First-principles data

Calculations on a silicon–vacancy defect pair (SiIn–VIn) in CuAu-I ordered GaInAs₂ in P4̄m2 (In and Ga in alternate (001) planes (the real alloy is mostly random), charge -2, atom: As with 1 Si at 2.39 Å and 2 Ga at 2.51 to 2.52 Å, 2.4 Å from the defect) with r2SCAN ΔSCF (remark: such values missed their lab check; one k-point can split like atoms by about 0.3 eV) yield an EB(As 3d) − EB(As 3d, perfect crystal) of -0.50 eV, an initial-state contribution to the As 3d core-level shift relative to the perfect crystal of -0.53 eV and a final-state contribution to the As 3d core-level shift relative to the perfect crystal of 0.03 eV.